low-density amorphous structure of InGaZnO$_4$ at 5.53 grams per cubic centimetre, In atom (neighbours O at 2.04, 2.06, 2.07 and 2.12 Å; nearest metal Zn at 3.31 Å; 2.55 Å from the defect) at an O vacancy (charge +2; the missing O was bonded to 3 In and 1 Ga; nearest metals Ga at 2.1 Å, In at 2.4 Å, In at 2.4 Å, In at 2.6 Å and In at 3.1 Å) | LAK ΔSCF on r2SCAN geometries (remark: not checked against measurements; a learned potential made the glass; without the cell's charged background, about 0.2 eV higher per unit of positive charge) | E$_B$(In 3d) − ⟨E$_B$(In 3d, defect-free film)⟩ 0.79 eV